{"compound": "adsorbate-free TiN(100) paired with non-crystalline Al₂O₃ bearing 7.2 OH per square nanometre", "system": "initial uptake of WF6 after the inhibitor acetic acid (100 Pa; a full layer wherever it stays), at 10 Pa precursor", "method": "transition-state theory on rev-vdW-DF2//r2SCAN+rVV10 (no better than guessing on published processes)", "remark": "this method missed its lab check on sticking probabilities; first steps on ideal surfaces, not a film's selectivity; one patch of a glass that a learned potential made; the limits are for a further step that takes 1 s or no time; the slab has a lower form; this approach missed its lab check on selectivity; uptake on TiN(100) is rough", "lower-bound estimate of the decadic logarithm of the uptake-rate ratio of TiN(100) to Al₂O₃ at 250 °C": 3.8, "upper end of the estimated range of log10 of the TiN(100)-to-Al₂O₃ uptake rate ratio at 250 °C": 15.7}